Task: estimate the r2SCAN+D3(BJ) result for a 2D sheet of B4N3P (R-3m, #166) (1 layer) (remark: doubtful).
Answer: ionization energy 6.03 eV